Formula, Case, Method, Density of electronic states g(E) within roughly 0.2 eV on either side of the Fermi level [states/eV per atom], DOS spin polarization near EF [%], Maximum local spin moment [μ_B]
Bi₃Mn₂, "(0001)-oriented film, approx. thickness 9 Å, Cr instead of the outermost Mn", r2SCAN, 0.603, 26.32, 4.146